{"formula": "a-Al2O3 (7.2 OH/nm²)", "case": "reaction O-H* + Mo(NMe2)4 → O-Mo(NMe2)3* + HNMe2 (Mo(NMe2)4 = tetrakis(dimethylamido)molybdenum) at a full inhibitor layer of (dimethylamino)trimethylsilane (bound by SiMe3(NMe2) + H* → SiC3H9* + C2H7N; 2.7 per nm²), 1.11 nm² cell, gas at 10 Pa", "xc": "transition-state theory on optB88-vdW//r2SCAN+rVV10", "remark": "not checked against measurements; one patch of a glass that a learned potential made; the slab has a lower form; with estimated vibrations", "log10 of net reaction events per site per second at 150 °C, disregarding competing reactions": -24.2, "log10 of net reaction events per site per second at 250 °C, disregarding competing reactions": -20.6, "log10 of net reaction events per site per second at 350 °C, disregarding competing reactions": -18.1}